Computed values

Sc₄Ti₃O₁₂ (space group P-1) was studied in DFT (r2SCAN), where its net spin moment equals 0.0 μB/atom.

Within DFT (r2SCAN), MnPd₂ (space group Pnma) is found to have a net spin moment of 0.0 μB/atom.

Within HSEsol, cadmium silicon arsenide (space group Pna2₁) is found to have a net spin moment of 0.0 μB/atom.

Within r2SCAN+rVV10, CsZnScS₃ (space group R3m) is found to have a net spin moment of 0.0 μB/atom.